When C₁₄H₈N₂S₂ (space group P2₁/c) is calculated with r2SCAN+rVV10, the average volume per atom is 10.7 A^3/atom.
When BaPt₄P₆ (space group C2/c) is calculated with r2SCAN meta-GGA, the average volume per atom is 17.7 A^3/atom.
We ran r2SCAN meta-GGA on Zr2CoPt9 (space group P4/mmm) and found that its average volume per atom is 15.7 A^3/atom.
When Sr₃Pd₂P₃ (space group Cmcm) is calculated with r2SCAN meta-GGA, the average volume per atom is 22.7 A^3/atom.